Simulation summary

LAK predicts that C15 CaAl2 (Fd-3m) has a density of states within about 0.2 eV of the Fermi level of 0.396 states/eV per atom. PBE predicts that MnFe$_{2}$Ge$_{2}$ (Pbcm) has a lattice constant a of 7.438 Å, a lattice constant b of 7.091 Å and a lattice constant c of 5.065 Å. GLLB-SC gives Ba$_{2}$PbSnO$_{6}$ (I4/m) (under 6 GPa pressure) (remark: doubtful) a hole mass (harmonic mean over directions) of 0.628 m_e. PBE predicts that InGaTe$_{2}$ (I4/mcm) (+3.6% (001) biaxial strain) has an energy relative to the unstrained cell of 8.189 meV/atom and a mean in-plane stress, positive in tension of 1.205 GPa. PBE+D3(BJ) predicts that chalcostibite CuSbS2 (Pnma) (-0.8% biaxial strain in the (001) plane) has a hole mass (harmonic mean over directions) of 2.094 m_e. rev-vdW-DF2 gives SnGeSSe (Pm) a hole mass (harmonic mean over directions) of 0.528 m_e. PBEsol predicts that a sheet of In$_{4}$Se$_{3}$S (remark: doubtful) has an electron affinity of 4.5 eV. MACE-MPA-0 (machine-learned potential) gives TiCo$_{2}$Cu (P3m1) a volume of 13 Å³ per atom. PBE predicts that Mg$_{2}$CdZnO$_{4}$ (P4/mmm) (-1% strain applied along the [110] axis) has an energy relative to the unstrained cell of 0.764 meV/atom and a uniaxial stress, positive in tension of -2.064 GPa. PBEsol predicts that CdCu$_{2}$O$_{3}$ (P3m1) (-1.6% (0001) biaxial strain) has a strain normal to the (0001) plane of 1.717 %. PBE predicts that HfSi$_{3}$O$_{8}$ (P3) (remark: doubtful) has a volume of 19 Å³ per atom. PBEsol predicts that YCuNi$_{4}$ (Cmmm) has a volume of 13 Å³ per atom.